Calculated properties

Within PBEsol, the monoclinic SnGe2 (100) surface (space group C2/m) (12.6 Å slab, dangling bonds saturated with H) is found to have a CBM depth below vacuum of 4.09 eV.
Within PBE0@PBE, a 2D form of rhombohedral Bi2Te2Se (space group R-3m) (3 layers thick) is found to have a CBM depth below vacuum of 4.37 eV.
Within HSE06, a (11-20) film of LiGaSe2 (about 8 Å thick (on the ordered crystal's own axes), with S for the outermost Se) is found to have a CBM depth below vacuum of 4.05 eV.
Within PBE, the (0001) facet of hexagonal Sn (tin) (space group P63/mmc) (7.7 Å slab, dangling bonds saturated with H) is found to have a CBM depth below vacuum of 4.58 eV.